First-principles data

[dielectric-dependent r2SCAN hybrid on r2SCAN geometries] cubic zinc(II) selenide [F-43m, cubic], 90° Shockley partial, Burgers vector 1/6⟨112⟩, line along ⟨110⟩, glide plane (111), core structure: glide set, unreconstructed, dipole array with cores 19 Å apart (remark: the same calculation in HSE06 missed its lab check): highest occupied level relative to the bulk VBM, over both cores (bulk band gap 2.83 eV) = 1.50 eV, energy of the lowest empty state with respect to the top of the bulk valence band, taken over both cores, at a bulk energy gap of 2.83 eV = 2.47 eV